Q: What does DFT (r2SCAN) give for hexagonal Be$_3$P$_2$ (P6$_3$mc)?
A: The net magnetization is 0.00 Bohr magnetons per atom.

Task: estimate the r2SCAN+U+rVV10 result for Pb2TiO3 (P4mm).
Answer: net magnetization 0.00 Bohr magnetons per atom

Q: What does r2SCAN+rVV10 give for orthorhombic SnY$_2$Se$_4$ (Pnma)?
A: The net magnetization is 0.00 Bohr magnetons per atom.

Task: estimate the DFT (r2SCAN) result for orthorhombic Al$_2$InAs$_3$ (Imm2).
Answer: net magnetization 0.00 Bohr magnetons per atom

Q: What does DFT (r2SCAN) give for FeNi2Pt2 (Cmmm)?
A: The net magnetization is 1.10 Bohr magnetons per atom.

Task: estimate the r2SCAN+U result for CuMnWO5F (Pna21).
Answer: net magnetization 0.33 Bohr magnetons per atom

Q: What does r2SCAN+rVV10 give for Nb3InBi (I4/mmm)?
A: The net magnetization is 0.00 Bohr magnetons per atom.

Q: What does r2SCAN+rVV10 give for triclinic VBiBaO$_5$ (P1)?
A: The net magnetization is 0.00 Bohr magnetons per atom.

Q: What does r2SCAN+U give for Cs3NiF7 (P4/mbm)?
A: The net magnetization is 0.00 Bohr magnetons per atom.

Task: estimate the r2SCAN+rVV10 result for Ni4Bi2S (C2/m).
Answer: net magnetization 0.00 Bohr magnetons per atom

Q: What does DFT (r2SCAN) give for orthorhombic MoCu$_3$O$_3$ (Pmma)?
A: The net magnetization is 0.00 Bohr magnetons per atom.

Task: estimate the DFT (r2SCAN) result for monoclinic PdCu$_2$GeO$_5$ (P2/m) (remark: the magnetic order is undecided).
Answer: net magnetization 0.10 Bohr magnetons per atom

Q: What does DFT (r2SCAN) give for rhombohedral WZnSiN$_4$ (R3m) (remark: the magnetic order is undecided)?
A: The net magnetization is 0.04 Bohr magnetons per atom.

Q: What does DFT (r2SCAN) give for K2[B(OH)3](C4H2O4) (P212121)?
A: The net magnetization is 0.00 Bohr magnetons per atom.

Q: What does r2SCAN+U give for monoclinic MoTa$_2$O$_7$ (C2/c) (remark: the magnetic order is undecided)?
A: The net magnetization is 0.20 Bohr magnetons per atom.

Q: What does DFT (r2SCAN) give for tetragonal Cu$_5$Si$_2$ (P$\bar{4}$2c)?
A: The net magnetization is 0.00 Bohr magnetons per atom.

Q: What does r2SCAN+rVV10 give for MnSb2Se5 (P21/m)?
A: The net magnetization is 0.00 Bohr magnetons per atom.

Task: estimate the r2SCAN+rVV10 result for orthorhombic ZnTe (Pnnm).
Answer: net magnetization 0.00 Bohr magnetons per atom

Task: estimate the r2SCAN+U result for ErMnO3 (R3) (remark: 4f moments left out).
Answer: net magnetization 0.80 Bohr magnetons per atom

Q: What does r2SCAN+rVV10 give for monoclinic Ta$_2$IrO$_7$ (C2/c)?
A: The net magnetization is 0.00 Bohr magnetons per atom.

Q: What does DFT (r2SCAN) give for Ir₅Bi (P2₁/m, No. 11)?
A: The net magnetization is 0.00 Bohr magnetons per atom.

Q: What does DFT (r2SCAN) give for monoclinic Ti$_5$ZrC$_6$ (C2/m)?
A: The net magnetization is 0.00 Bohr magnetons per atom.

Q: What does DFT (r2SCAN) give for IrSi2 (Fm-3m)?
A: The net magnetization is 0.00 Bohr magnetons per atom.

Task: estimate the DFT (r2SCAN) result for orthorhombic CuYBaO$_3$ (Cmce).
Answer: net magnetization 0.00 Bohr magnetons per atom